DFT results

chlorinated m-HfO$_2$($\bar{1}$11) (2.3 terminal Cl/nm², 6.9 bridging Cl/nm²), bis(ethylbenzene)molybdenum adsorbed, 1.31 nm² surface unit cell; optB88-vdW//r2SCAN+rVV10 (remark: not checked against measurements; an electron probably moves on adsorption; includes the strain of a crowded layer); molecular adsorption energy, E(surface + molecule) − E(surface) − E(molecule) -1.23 eV